{"compound": "rhombohedral InBO3(10-14) with an orthorhombic SrSi6N8(010) overlayer", "method": "r²SCAN+rVV10 with HSE06 band edges", "valence band offset of the film with respect to the substrate [eV]": 1.84, "conduction band offset of the film with respect to the substrate [eV]": 1.52}